Calculated properties

At the a learned potential, on slabs that it relaxed and DFT didn't level, ordered Ta0.5Nb0.5Ir3 (space group Fm-3m) shows a ⟨γ⟩_Wulff (MLIP-relaxed slabs, not DFT-relaxed) of 3.52 J/m^2, a fractional contribution of the dominant facet family to the Wulff surface area, using MLFF-relaxed rather than DFT-relaxed slabs of 59 %, a flatness of the equilibrium crystal shape from slabs relaxed with a machine-learning potential rather than DFT of 1, a Wulff shape elongation (MLIP-relaxed slabs, no DFT relaxation) of 1 and an ECS sphericity from MLFF-relaxed slabs without DFT relaxation of 0.94.